Compound  Symmetry  Case  Theory  Surface energy per unit area [J/m^2]
HgZn2SSe2(010) surface  Cm  thickness t = 6.0 Å  PET-MAD-S 1.6 (machine-learned potential)  0.39
francium lutetium sulfide FrLuS2  P63/mmc  (11-20) surface plane, thickness t = 6.0 Å  PET-MAD-S 1.6 (machine-learned potential)  0.58